[PBEsol] tetragonal Ba3Ti2Te6 in I4/mmm: magnetic moment = 0.1 Bohr magnetons per atom
[PBEsol+SOC] tetragonal CuSO4 in I-4, at the lattice parameters of AgSO4: magnetic moment = 0.2 Bohr magnetons per atom
[AM05] tetragonal Co2PtNi in I4/mmm, ε_biax = -3% in the (100) plane, all other strains zero: magnetic moment = 1.1 Bohr magnetons per atom
[MS-B86bl] rhombohedral TiV2MoO6 in R3 (remark: doubtful): magnetic moment = 0.2 Bohr magnetons per atom
[LDA] rhombohedral Y2CrN in R-3m, biaxially strained by -1.5% in the (0001) plane: magnetic moment = 0.9 Bohr magnetons per atom
[LDA] trigonal Fe2Ga2S5 in P-3m1, uniaxial strain ∥ [11-20]: +2.4% (remark: not the ground state): magnetic moment = 0.8 Bohr magnetons per atom
[r²SCAN] orthorhombic Rh2Ni3 in Immm, biaxially strained by -0.5% in the (100) plane (remark: doubtful: two programs disagree under PBEsol): magnetic moment = 0.9 Bohr magnetons per atom
[TASK] hexagonal VTe2 in P-6m2: magnetic moment = 0.3 Bohr magnetons per atom